First-principles data

Crystal, Space group, Method, Result
Ru3AuAl4, Pmmm, r2SCAN, number of electrons in occupied 4d states per Ru atom 7.7; centroid of the occupied Ru 4d PDOS (E_F = 0) -2.31 eV; number of electrons in occupied 5d states per Au atom 9.5; centroid of the occupied Au 5d PDOS (E_F = 0) -6.29 eV; number of electrons in occupied 3p states per Al atom 2.1; centroid of the occupied Al 3p PDOS (E_F = 0) -4.24 eV
PaTlOS2, P4/mmm, r2SCAN, average Bader volume per Tl atom 29.5 Å3; average Bader volume per Pa atom 17.7 Å3; average Bader volume per O atom 15.4 Å3; average Bader volume per S atom 28.8 Å3
TiSc2CaO6, R3, r2SCAN, basal-plane hole effective mass 2.5 m_0; m_h* (∥ c) 4.5 m_0
Au9Mg2, C2/m, r2SCAN, mean imaginary part of the interband dielectric function from 800 to 2500 nm 47
CsRhSe2O8, P-3, r2SCAN shifted to the HSE06 gap, long-wavelength limit of the optical refractive index n_∞ 1.84; electronic contribution to the dielectric constant 3.39; optical constant n at 589 nm 1.88; birefringence Δn at long wavelengths 0.033; Δn(589 nm) 0.042; Abbe number (ν_d) 27
La3Al4Si6, P-3m1, r2SCAN, "CIELAB lightness 73; CIELAB a* (+ red, − green) -2; b* -2; CIELAB chroma 2"
SnLiCsCl6, P312, r2SCAN+rVV10, energy offset between the first and second valence bands 0.00 eV
CdKRb2F5, Immm, r2SCAN+SOC, SOC-induced valence-band spin splitting 0.00 meV; spin-splitting coefficient α_VB 0.00 eV Å; conduction-band spin splitting 0.00 meV; spin-splitting coefficient α for conduction electrons 0.00 eV Å
Ru2BaXe5F22, Fmmm, r2SCAN, abs(C_Q) for Ru 32.5 MHz; frequency of the uppermost Ru NQR line 9.75 MHz
LaRhP, P213, r2SCAN, incompressibility 117 GPa
ordered BaAgSb0.5P0.5, P-6m2, r2SCAN+rVV10 shifted to the HSE06 gap, calculated absorption edge offset above E_g 0.59 eV; direct-transition absorption onset at α = 10 × 10⁴ cm⁻¹ 1.86 eV; α_direct at λ = 589 nm 21 per μm; photovoltaic efficiency limit of a 0.5 μm film from direct optical transitions 11.9 %
W4TiSi10, I4/mmm, r2SCAN, bare intraband plasma frequency ħω_p 3.10 eV; smallest eigenvalue of the unscreened plasma frequency tensor 1.28 eV; solar absorptance of an opaque sample 54 %; visible light transmittance of a 10 nm film 24 %; hyperbolic window width 0.00 eV; mean imaginary part of the interband dielectric function from 800 to 2500 nm 16